DFT results

Task: estimate the r2SCAN meta-GGA result for IrSn8 (P-62m, #189).
Answer: calculated E_gap 0.00 eV